Computed values

When the (110) surface of CuIn3 [P21/m] (7.1 Å film) is calculated with r2SCAN, the surface energy is 0.54 J/m2.
We ran PET-OMat-S (machine-learned potential) on a (110)-oriented surface of TaTi₈ [I4/mmm] (12.2 Å film) and found that its surface energy is 1.38 J/m2.
When a (112̄0)-oriented surface of B₂PSb [R3m] (3.5 Å film) is calculated with sX-LDA (remark: doubtful: it includes the strain energy of another functional's geometry), the surface energy is 1.02 J/m2.
When the (001) surface of SrMg4Ag2 [P42/mnm] (4.6 Å film) is calculated with PBEsol, the surface energy is 0.84 J/m2.
When the (110) surface of Au5Cu3 [P4/mmm] (4.0 Å film) is calculated with AM05 (remark: doubtful: it includes the strain energy of another functional's geometry), the surface energy is 1.60 J/m2.
When a (100)-oriented surface of FeCoScGe₂ [I4̄m2] (3.9 Å film) is calculated with r2SCAN (remark: doubtful), the surface energy is 1.34 J/m2.
We ran r2SCAN on a (100)-oriented surface of NiRhLaSi₂ [I4̄m2] (4.1 Å film) and found that its surface energy is 1.55 J/m2.
We ran HSE06 on a (001)-oriented surface of Al₂Ni₂Co [I4/mmm] (21.5 Å film) (remark: doubtful: it includes the strain energy of another functional's geometry) and found that its surface energy is 2.27 J/m2.
When the (110) surface of FeCo2Ni [P4mm] (7.0 Å film) is calculated with r2SCAN (remark: doubtful: it includes the strain energy of another functional's geometry), the surface energy is 2.48 J/m2.
When a (100)-oriented surface of Sn₂CdTe₃ [I4/mmm] (8.8 Å film) is calculated with r2SCAN, the surface energy is 0.17 J/m2.
When a (100)-oriented surface of In₅As₄Sb [Imm2] (4.4 Å film) is calculated with HSE06 (remark: doubtful: it includes the strain energy of another functional's geometry), the surface energy is 0.40 J/m2.
We ran optB88-vdW on the (110) surface of MgTi2Nb [P4/mmm] (9.3 Å film) (remark: doubtful: it includes the strain energy of another functional's geometry) and found that its surface energy is 1.75 J/m2.
We ran LDA on a (112̄0)-oriented surface of In₂Cd₂O₅ [R3m] (7.1 Å film) (remark: doubtful: it includes the strain energy of another functional's geometry) and found that its surface energy is 1.03 J/m2.
We ran PBEsol on the (100) surface of YIr2P2 [P4/nmm] (8.2 Å film) and found that its surface energy is 1.48 J/m2.
When the (100) surface of Co3Ag2Al [C2/m] (16.2 Å film) is calculated with EAM (force field), the surface energy is 1.48 J/m2.
When a (101̄0)-oriented surface of CuPt₃ [R3̄m] (3.9 Å film) is calculated with HSE06 (remark: doubtful: it includes the strain energy of another functional's geometry), the surface energy is 1.86 J/m2.